Simulation summary

HSEsol gives monoclinic Cs$_{20}$As$_{4}$PoS$_{15}$F$_{8}$ (Cm, #8) a mean atomic volume of 35.7 Å³ per atom. HSE06 gives orthorhombic GeSeF$_{2}$ (Pna2$_{1}$, #33) a ΔE$_{f}$ of -1.68 eV per atom.